Simulation summary

Task: estimate the DLPNO-CCSD(T)/CBS//B3LYP-D4 plus ωB97M-V/SMD solvation result for the aqueous cleavage of the Ge-O bond of Ge(OH)3-OSiH3 (a cluster model of SiGe's oxide) by H2O2 (keeping its O-O bond) (3 further explicit waters, etchant at 1 mol/L, an alternative to the lowest path found, associative path) (remark: this method missed its lab check).
Answer: Δ‡G at 25 °C (greatest increase from the reactants or any preceding local minimum) 91.9 kJ mol⁻¹

Task: estimate the ωB97M-V/C-PCM//B3LYP-D4 result for aqueous silicon–oxygen bond hydrolysis facilitated by 1,2-diaminoethane in the Si(OSiH$_3$)$_2$(CH$_3$)–OSiH$_3$ cluster representing a low-κ organosilicate (3 further explicit waters, etchant at 1 mol/L, associative path) (remark: this method missed its lab check).
Answer: Δ‡G at 25 °C (greatest increase from the reactants or any preceding local minimum) 60.5 kJ mol⁻¹ and common logarithm of the transition-state theory (TST) rate per bond per second in 1 molar etchant at 25 °C 2.2